K$_{2}$TlAsCl$_{6}$ (R3) by optB88-vdW => average electron effective mass 0.72 m_e
Ti$_{2}$MoPd (Fm-3m) by PET-OMAD-S (machine-learned potential) => cell volume per atom 15.0 Å³/atom